[PBEsol on HSE06 geometries] h-boron nitride (P6_3/mmc), H interstitial neighboring a C-on-B substitution, at the measured lattice, charge +1, spin 1/2, about C3v symmetry, nucleus: B with 3 N at 1.43 to 1.47 Å, 2.9 Å from the atom with the most spin, mean of 6 alike (remark: this charge is never the stable one): ¹¹B isotropic HFCC = -4.50 MHz, ¹¹B anisotropic hyperfine constant b (A∥ = a + 2b) = 0.79 MHz, CQ(¹¹B) = 3.28 MHz, integrated spin magnetization in the atom's Voronoi volume = 0.003 electrons